Calculated properties

freestanding Hf$_{0.5}$Zr$_{0.5}$O$_{2}$ membrane with (001) faces and 6 cation layers, derived from the polar oIII polymorph (Pca2_1), polar axis c, Hf and Zr in alternate planes, 1×2 cell, with 2 × (OH⁻ added on the positive face and H⁺ added on the negative face), doped with 2 Nd for Hf and 1 O vacancy per 53 Å² cell, dopants in the outermost cation layer at the polarization's negative face by one-shot HSE06 on r2SCAN+rVV10 orbitals and geometries (remark: the same calculation in r2SCAN+rVV10 missed its lab check; the doped film is only metastable with the dopants in the middle; includes a rearrangement of a face with the dopants in the middle) → segregation energy from the film center, negative if favorable -0.511 eV per Nd
freestanding HfO$_{2}$ membrane with (100) faces and 6 cation layers, derived from the polar oIII polymorph (Pca2_1), polar axis c, 1×2 cell, bare, doped with 2 Nd for Hf and 1 O vacancy per 51 Å² cell, dopants in the outermost cation layer by PBEsol on r2SCAN+rVV10 geometries (remark: the same calculation in r2SCAN+rVV10 missed its lab check; the doped film is only metastable; includes a lasting rearrangement of the host; the doped film is only metastable with the dopants in the middle; includes a rearrangement of a face with the dopants in the middle) → segregation energy from the film center, negative if favorable -1.020 eV per Nd